According to PBE, HfNb₃O₈ (#71) (at 3 GPa) has a lattice parameter along the a axis of 6.091 angstrom, a cell parameter along the b axis of 6.835 angstrom, a lattice parameter c of 6.937 angstrom, a calculated density of 6.730 g/cm³ and a mean nearest-neighbour (NN) spacing of 2.039 angstrom.